Simulation summary

According to GGA-PBEsol, S substituting for F in CaF2 (Fm-3m) (1 in 16) has a doped-site bond distance d_avg, averaged over the 4 nearest neighbours of 2.565 angstrom and a lattice volume change on a per-atom basis of 6.670 %.

At the GGA-PBEsol level, Ag(Ti) in TiSi2O6 (C2, monoclinic) (1 in 4) shows a doped-site bond distance d_avg, averaged over the 4 nearest neighbours of 1.959 angstrom and a lattice volume change on a per-atom basis of -1.273 %.

According to r²SCAN, Au(Pt) in platinum monoxide (PtO) (P42/mmc, tetragonal) (1 in 16) (remark: doubtful) has a doped-site bond distance d_avg, averaged over the 4 nearest neighbours of 2.203 angstrom.

According to GGA-PBEsol, Bi(Hf) in HfNbO4 (P-4m2, tetragonal) (1 in 4) has a doped-site bond distance d_avg, averaged over the 4 nearest neighbours of 2.410 angstrom and a lattice volume change on a per-atom basis of 9.059 %.